When the MgNiIn₄Al₄F₃₀ (112̄) surface [P1̄, triclinic] is calculated with r²SCAN+rVV10 (remark: about 0.9 eV more on a face of like energy), the E_vac − E_VBM (semilocal DFT) is 9.86 eV and the semi-local DFT electron affinity (EA) is 8.05 eV. We ran r²SCAN on LiSi2BO6 [C2] and found that its net spin moment is 0.00 μB/atom. When LuMn₂₆Co₂₇ [Pm3̄m, cubic] is calculated with r²SCAN, the cell volume per atom is 11.8 A^3/atom. Experimentally, Al (Fm-3m) has a shear modulus of 27 GPa (99.5% pure) and a Young's modulus of 70 GPa (bulk). When Al [P3̄m1, trigonal] is calculated with r²SCAN, the G-modulus is 26 GPa and the modulus of elasticity in tension is 69 GPa. We ran r²SCAN on Mg₂CdS₃ [P3̄m1, trigonal] and found that its mass per unit volume is 3.85 g cm⁻³, its ΔE vs. competing phases is 44 meV atom⁻¹ and its cohesive energy is 3.56 eV per atom. When Ag2MgSeI2 [Cmc21] is calculated with r²SCAN, the net spin moment is 0.00 μB/atom. We ran Boltzmann equation in PET-MAD, on a structure that the potential relaxed and DFT didn't on CuVS3 [Pnma] (temperature: 300) and found that its average lattice thermal conductivity at room temperature from the Boltzmann transport equation with a machine-learned potential is 2.67 W/m-K, its lattice thermal conductivity along the most conductive direction at room temperature from the Boltzmann transport equation with a machine-learned potential is 4.66 W/m-K, its smallest eigenvalue of κ_lat (ML potential, phonon BTE, T = 300 K) is 1.59 W/m-K, its ratio of largest to smallest principal lattice thermal conductivity at room temperature from the phonon Boltzmann equation with a machine-learnt potential is 2.93, its average isotopically pure lattice thermal conductivity at room temperature (BTE, machine-learning potential) is 2.68 W/m-K and its MLIP-predicted mean relative line width of the phonon modes at room temperature from the Peierls-Boltzmann equation is 2.87 %. When Ti₄V₂₀W₁₁Ag₅ [P4/mmm, tetragonal] is calculated with GGA-PBEsol, the cell volume per atom is 14.4 A^3/atom. When AuIn₂S₃Cl [R3̄m, rhombohedral] is calculated with r²SCAN+rVV10, the mass per unit volume is 5.79 g cm⁻³, the ΔE vs. competing phases is 39 meV atom⁻¹ and the cohesive energy is 3.52 eV per atom. When Hf₂₄In₇Ga₈B₂₄ [P6̄2m, hexagonal] is calculated with r²SCAN, the ΔH_f is -0.76 eV per atom. When Mg₃TeSe₂ [Cc, monoclinic] is calculated with r²SCAN+rVV10, the bulk elastic modulus is 46 GPa. We ran HSE on SnV₄O₁₂ [C2, monoclinic] and found that its ΔH_f is -2.22 eV per atom.